Computed values

| Compound | Symmetry | Case | Functional | Remark | Result |
|---|---|---|---|---|---|
| W3RhAl4 | Cmmm, #65 | - | DFT (PBEsol) | - | density of states within about 0.2 eV of the Fermi energy 0.482 states/eV per atom; Hill-averaged shear modulus G_H 89.18 GPa; Hill-averaged Young's modulus 232.7 GPa; ν_VRH 0.304; v_L (polycrystal) 5.419 km/s; speed of sound (shear waves, polycrystal) 2.874 km/s |
| WNi6In | P4/mmm, #123 | - | hybrid DFT (HSE06) | - | density of states within about 0.2 eV of the Fermi energy 0.594 states/eV per atom |
| PdNiSi2 | P4/mmm, #123 | - | WC | - | density of states within about 0.2 eV of the Fermi energy 0.382 states/eV per atom; Fermi velocity averaged over the Fermi surface 6.313 10⁵ m/s |
| NiAu2In4 | R-3m, #166 | with the lattice vectors of PdAu2In4 | hybrid DFT (HSE06) | - | density of states within about 0.2 eV of the Fermi energy 0.375 states/eV per atom |
| Sc3Ni2Zn | P4/mmm, #123 | - | DFT (PBEsol) | - | density of states within about 0.2 eV of the Fermi energy 0.677 states/eV per atom |
| V4GaGe | P4/mmm | -2% biaxial strain in the (001) plane | AM05 | - | density of states within about 0.2 eV of the Fermi energy 0.728 states/eV per atom; strain energy 11.99 meV atom⁻¹; mean in-plane stress σ_∥ (positive = tensile) -7.301 GPa |
| Ga2AlBSb4 | P3m1, #156 | - | r2SCAN+SOC | - | density of states within about 0.2 eV of the Fermi energy 0.026 states/eV per atom |
| Zr4P2Se3S | Pm | -2.25% uniaxial strain along [100] | r2SCAN+D3(BJ) | doubtful | density of states within about 0.2 eV of the Fermi energy 0.328 states/eV per atom |
| MnRu4Ga3 | R-3m, #166 | with the lattice vectors of MnCo4Ga3 | HSE03 | - | density of states within about 0.2 eV of the Fermi energy 0.615 states/eV per atom; spin polarization near E_F 59.13 %; maximum spin magnetic moment on a single atom 3.788 Bohr magnetons |
| Mo2NiRh | Pmm2, #25 | with the lattice vectors of Mo2IrRh | DFT (PBEsol) | - | density of states within about 0.2 eV of the Fermi energy 0.824 states/eV per atom; Fermi velocity averaged over the Fermi surface 3.743 10⁵ m/s; unscreened plasma energy averaged over polarisation directions 5.248 eV; orientation-averaged ρλ product 8.280 10⁻¹⁶ Ω m² |
| YZrSn4 | F-43m, #216 | - | DFT (r2SCAN) | - | density of states within about 0.2 eV of the Fermi energy 1.021 states/eV per atom |
| V3Zn4 | P6/mmm, #191 | - | DFT (PBEsol) | - | density of states within about 0.2 eV of the Fermi energy 0.630 states/eV per atom |